crystal, space group, case, functional, remark, "solution energy (Mo-rich, Li from bulk Li) [eV]", "solution energy (Si-rich, Li from bulk Li) [eV]"
Mo3Si, Pm-3n, "Li on Mo's site, rich limits set by the pure elements or spontaneous vacancies, ignoring other compounds", RPBE on r²SCAN geometries, not checked against measurements, 1.12, 0.71